First-principles data

RPBE predicts that Ru at the Σ7 (111) twist grain boundary in fcc Cu (one solute atom per 1.16 nm²) (remark: the same calculation in r2SCAN missed its lab check) has a segregation energy from a substitutional site in bulk Cu (negative if bound) (most stable site) of 0.04 eV.